Simulation summary

pristine Cu(100), ordered monolayer of the alkyne C10H18 (R-C≡CH → RCC* + ½ H2, R = octyl), 4.51 × 10¹⁴ molecules/cm², 2 per cell by rev-vdW-DF2 (remark: this kind of calculation missed its lab check) -> monolayer thickness (top atom of the uncoated surface to top atom of the molecules, excluding H) 9.9 Å